r²SCAN+rVV10 predicts that amorphous Si0.59Na0.24Ba0.17O1.47 (remark: a learned potential made the glass) has a material density of 3.066 g cm⁻³, an elastic modulus of 53.7 GPa, an average coordination number of the cations of 4.79, a mean bond length of 2.116 Å and a formation energy relative to the pure elements of -2.93 eV atom⁻¹. r²SCAN+rVV10 gives amorphous Al0.59Si0.3Y0.11O1.65 (remark: a learned potential made the glass) a material density of 3.129 g cm⁻³, an elastic modulus of 110 GPa, an average coordination number of the cations of 4.52, a mean bond length of 1.836 Å and a formation energy relative to the pure elements of -3.20 eV atom⁻¹. r²SCAN+rVV10 predicts that amorphous silicon-carbon-hydrogen (72 at.% Si, 8 at.% C and 20 at.% H, ρ = 2.381 g/cm³) (remark: a learned potential made the glass) has an elastic modulus of 111 GPa, a mean coordination number of 4.03, a mean bond length of 2.279 Å, a formation energy relative to the pure elements of 0.222 eV atom⁻¹ and a hydrostatic pressure P of 4.9 GPa. r²SCAN predicts that amorphous Si0.6Al0.4O1.8 (remark: a learned potential made the glass) has an energy of formation (E_form) of -2.957 eV atom⁻¹.